DFT results

compound & case & functional & remark & thermodynamic threshold (T = 0 K) [eV] \\
\hline
gas-phase ion-pair formation e⁻ + WCp(CO)(NO) → WCp(NO)⁻ + CO⁺ + e⁻ & - & PBE0-D3(BJ)//ωB97X-D3(BJ) & not checked against measurements; a ground state's spin is unsure & 15.23 \\
gas-phase DEA reaction NbO(NH$_2$) + e⁻ → Nb(NH$_2$) + O⁻ & - & B2GP-PLYP-D3(BJ)//ωB97X-D3(BJ) & not checked against measurements & 6.15 \\
Br atom elimination from SiHBrI$_2$ upon gas-phase electron capture to leave the SiHI$_2$⁻ anion & - & ωB97M-V//ωB97X-D3(BJ) & not checked against measurements & 0.85 \\
gas-phase electron-impact dissociative ionization e + CO(OH)$_2$ → HOCO⁺ + OH + 2e & parent molecule: carbonic acid & PBE0-D3(BJ)//ωB97X-D3(BJ) & - & 12.83 \\
the gas-phase dissociative ionization e⁻ + BCl2(dmae) → BCl(dmae)⁺ + Cl + 2 e⁻ & dmae: 2-dimethylaminoethoxo & B2GP-PLYP-D3(BJ)//ωB97X-D3(BJ) & not checked against measurements & 9.31 \\
the gas-phase ion-pair formation e⁻ + CF3CH2CH3 → CF3CH2CH2⁺ + H⁻ + e⁻ & parent molecule: 1,1,1-trifluoropropane & B2GP-PLYP-D3(BJ)//ωB97X-D3(BJ) & not checked against measurements & 12.55 \\
I⁻ + Mo channel in DEA to gaseous MoI & - & ωB97M-V//ωB97X-D3(BJ) & not checked against measurements & -0.35 \\
the gas-phase dissociative ionization e⁻ + Zr(SiCl3)Cl3 → Zr(SiCl3)Cl2 + Cl⁺ + 2 e⁻ & - & B2GP-PLYP-D3(BJ)//ωB97X-D3(BJ) & not checked against measurements & 17.49 \\
gas-phase dissociative electron attachment e⁻ + GaMe2(OEt) → GaMe(OEt) + CH3⁻ & - & CCSD(T)//ωB97X-D3(BJ) & not checked against measurements & 3.18 \\
gas-phase DEA reaction InCl(NH$_2$)$_2$ + e⁻ → In(NH$_2$)$_2$ + Cl⁻ & - & PBE0-D3(BJ)//ωB97X-D3(BJ) & not checked against measurements & 0.46 \\
gas-phase dissociative electron attachment e⁻ + RhCp(chd) → RhCp⁻ + chd & chd: 1,3-cyclohexadiene & PBE0-D3(BJ)//ωB97X-D3(BJ) & not checked against measurements & 2.71 \\
the gas-phase dissociative electron attachment e⁻ + PbS → Pb⁻ + S & - & PBE0-D3(BJ)//ωB97X-D3(BJ) & not checked against measurements & 3.25 \\
gas-phase ion-pair formation e⁻ + Ir(Me-amd) → Ir⁻ + Me-amd⁺ (rearranged) + e⁻ & Me-amd: N,N'-dimethylacetamidinato & PBE0-D3(BJ)//ωB97X-D3(BJ) & not checked against measurements & 9.71 \\
the gas-phase dissociative electron attachment e⁻ + P(OEt) → P⁻ + OEt & - & ωB97M-V//ωB97X-D3(BJ) & not checked against measurements; a structure keeps a stray imaginary mode & 2.52 \\
the gas-phase ion-pair formation e⁻ + CoHF → CoH⁺ + F⁻ + e⁻ & - & ωB97M-V//ωB97X-D3(BJ) & not checked against measurements & 9.65 \\
the gas-phase dissociative ionization e⁻ + GaMe(nPr) → Ga(nPr) + CH3⁺ + 2 e⁻ & - & CCSD(T)//ωB97X-D3(BJ) & not checked against measurements & 11.23 \\
gas-phase DEA reaction SiF$_3$Cl + e⁻ → SiF$_3$ + Cl⁻ & - & B2GP-PLYP-D3(BJ)//ωB97X-D3(BJ) & not checked against measurements & 1.43 \\
gas-phase dissociative ionization e⁻ + MoPhCl5 → MoPhCl4⁺ (rearranged) + Cl + 2 e⁻ & - & B2GP-PLYP-D3(BJ)//ωB97X-D3(BJ) & not checked against measurements & 9.26 \\
gas-phase ion-pair formation e⁻ + InH3(NHMe2) → InH3⁻ + HNMe2⁺ + e⁻ & - & B2GP-PLYP-D3(BJ)//ωB97X-D3(BJ) & not checked against measurements & 8.64 \\
H atom elimination from TiH$_3$Cl upon gas-phase electron capture to leave the TiH$_2$Cl⁻ anion & - & r2SCAN-D4//ωB97X-D3(BJ) & not checked against measurements & 0.92 \\
gas-phase AsH$_3$⁺ formation via e⁻ + LaCl$_3$(AsH$_3$) → LaCl$_3$ + AsH$_3$⁺ + 2e⁻ & - & CCSD(T)//ωB97X-D3(BJ) & not checked against measurements & 10.25 \\
the gas-phase dissociative ionization e⁻ + Ge(O)H → GeH + O⁺ + 2 e⁻ & - & PBE0-D3(BJ)//ωB97X-D3(BJ) & not checked against measurements & 18.30 \\
gas-phase electron-impact dissociative ionization CoHF + e⁻ → H⁺ + CoF + 2e⁻ & - & PBE0-D3(BJ)//ωB97X-D3(BJ) & not checked against measurements; a ground state's spin is unsure & 16.53 \\
process e⁻ + C$_2$H$_3$Cl → CHClCH⁻ + H (DEA, gas phase, product anion as loosely associated fragments) & parent molecule: chloroethylene & PBE0-D3(BJ)//ωB97X-D3(BJ) & not checked against measurements & 1.75 \\
gas-phase DEA reaction WF$_2$Cl + e⁻ → WF$_2$ + Cl⁻ & - & PBE0-D3(BJ)//ωB97X-D3(BJ) & not checked against measurements; a ground state's spin is unsure & 0.70 \\
gas-phase ion-pair formation e⁻ + WOCl4(PMe3) → WCl4(PMe3)⁺ + O⁻ + e⁻ & - & ωB97M-V//ωB97X-D3(BJ) & not checked against measurements & 11.30 \\
the gas-phase dissociative electron attachment e⁻ + AlF2Cl → AlF2 + Cl⁻ & - & ωB97M-V//ωB97X-D3(BJ) & not checked against measurements & 1.46 \\
gas-phase dissociative ionization e⁻ + SiF2(NHMe) → SiF(NHMe)⁺ + F + 2 e⁻ & - & PBE0-D3(BJ)//ωB97X-D3(BJ) & not checked against measurements & 13.41 \\
O atom elimination from POI$_2$ upon gas-phase electron capture to leave the PI$_2$⁻ anion & - & B2GP-PLYP-D3(BJ)//ωB97X-D3(BJ) & not checked against measurements & 2.84 \\
electron-impact ion-pair formation from gas-phase Ga(AsH$_3$) giving AsH$_3$⁺ + Ga⁻ & - & CCSD(T)//ωB97X-D3(BJ) & not checked against measurements; an atom's spin-orbit lowering may be too small & 9.54 \\
the gas-phase ion-pair formation e⁻ + Ta(NtBu)F2 → Ta(NtBu)F⁺ + F⁻ + e⁻ & - & ωB97M-V//ωB97X-D3(BJ) & not checked against measurements & 10.42 \\
gas-phase electron-impact dissociative ionization e + CoH(CO) → CoH⁺ + CO + 2e & - & CCSD(T)//ωB97X-D3(BJ) & not checked against measurements; a large triples correction & 9.49 \\